First-principles data

1. hexagonal PbS in P6_3mc, substitutional Sb impurity at the S site (SbS), 1 of 18 replaced: DFT (LDA) computed energy gap between occupied and unoccupied states 0.000 eV
2. rhombohedral SnPbSi6 in R3m, neutral missing Sn atom (VSn), 32-atom supercell: DFT (LDA) computed energy gap between occupied and unoccupied states 0.000 eV
3. monoclinic HfSnS2Se2 in Pm: PBE+D3(BJ) computed energy gap between occupied and unoccupied states 0.000 eV, computed max. energy gap near E_F 0.207 eV
4. SrTiO3 in Cm, V substituting for Ti, under +0.75% of biaxial strain in the (11-20) plane, 25% V: HSE03 computed energy gap between occupied and unoccupied states 2.207 eV, net spin magnetic moment per cell 1 μ_B, maximum local spin moment 0.945 μ_B
5. trigonal In2AlP3 in P3m1, substitutional Hg impurity at the In site (HgIn) (site 2 of 2), 12.5% Hg-doped: PBE0 computed energy gap between occupied and unoccupied states 0.000 eV
6. orthorhombic W2MoSi6 in C222, neutral Mo on the Si site (MoSi) (next to 3 Mo, 5 Si and 2 W), 36-atom supercell: DFT (LDA) computed energy gap between occupied and unoccupied states 0.000 eV
7. trigonal ordered In0.5Ga0.5N in P3m1, neutral missing Ga atom (VGa) (site 1 of 2), 32-atom supercell: HSE06+D3(BJ) computed energy gap between occupied and unoccupied states 0.933 eV, net spin magnetic moment per cell 2.998 μ_B, maximum local spin moment 0.591 μ_B
8. cristobalite-type BAsO4 in I-4, neutral missing B atom (VB), 30-atom supercell: DFT-PBEsol computed energy gap between occupied and unoccupied states 1.250 eV
9. orthorhombic ordered In0.4Ga0.6Sb in Imm2, substitutional Ge impurity at the Sb site (GeSb) (next to 4 Ga), 10% Ge-doped: DFT (r2SCAN) computed energy gap between occupied and unoccupied states 0.000 eV
10. In2AlAs3 in P3m1: PW91 computed energy gap between occupied and unoccupied states 0.079 eV
11. Al4TeSeS2 in P3m1, Ge substituting for Al (site 1 of 4), 1 in 16: hybrid DFT (HSE06) computed energy gap between occupied and unoccupied states 0.000 eV
12. triclinic PbSnSe2 in P1, substitutional Bi impurity at the Pb site (BiPb) (site 1 of 3), 1 of 6 replaced: LAK computed energy gap between occupied and unoccupied states 0.000 eV
13. InCu7O4 in C2/m, N substituting for O (3-fold site), 1 in 8: DFT-PBEsol computed energy gap between occupied and unoccupied states 0.000 eV
14. orthorhombic ordered Cd0.25Hg0.75Te in Pmm2: RPBE computed energy gap between occupied and unoccupied states 0.000 eV
15. trigonal ordered In0.5Ga0.5P0.5As0.5 in P3m1, substitutional Se impurity at the As site (SeAs) (next to 1 Ga and 3 In), 1 of 8 replaced: DFT-PBEsol computed energy gap between occupied and unoccupied states 0.000 eV
16. MoCrS2Se2 in P3m1, I substituting for Se (next to 3 Mo), 25% I: DFT-PBE computed energy gap between occupied and unoccupied states 0.000 eV
17. monoclinic Cd2Hg3ZnSe6 in Cm, substitutional Cl impurity at the Se site (ClSe) (next to 2 Hg and 2 Zn), 8.33% Cl-doped: DFT (r2SCAN) computed energy gap between occupied and unoccupied states 0.000 eV
18. rhombohedral ordered AlAs0.5Sb0.5 in R3m, neutral missing As atom (VAs), 28-atom supercell: PBE+D3(BJ) computed energy gap between occupied and unoccupied states 0.000 eV
19. trigonal InGa2PAs2 in P3m1, substitutional Se impurity at the As site (SeAs) (next to 1 Ga and 3 In), 25% Se-doped: hybrid DFT (HSE06) computed energy gap between occupied and unoccupied states 0.000 eV
20. monoclinic InGa2As3 in Cm, +0.8% biaxial strain in the (10-10) plane ({211} of the parent cubic lattice): PBEsol+D3(BJ) computed energy gap between occupied and unoccupied states 0.020 eV
21. monoclinic BaAg2S2 in C2/m, substitutional As impurity at the S site (AsS), 25% As-doped, under -3% (10-10) epitaxial strain: DFT-PBE computed energy gap between occupied and unoccupied states 0.000 eV
22. orthorhombic ordered Cd0.75Hg0.25Se0.5Te0.5 in Pmm2, subjected to -1% equibiaxial strain parallel to (001), a {001} plane of the underlying tetragonal lattice: DFT-PBE (remark: doubtful: it relaxed to a cell whose proportions differ from the given one's by over 8%) computed energy gap between occupied and unoccupied states 0.000 eV
23. monoclinic PdSeS in P2_1/c: vdW-DF-cx computed energy gap between occupied and unoccupied states 0.000 eV
24. hexagonal ordered Mo0.5W0.5S2 in P-6m2, substitutional Cl impurity at the S site (ClS) (next to 3 Mo), 1-in-16 doping, with -1% equibiaxial strain parallel to (0001): GFN1-xTB (tight binding) computed energy gap between occupied and unoccupied states 0.000 eV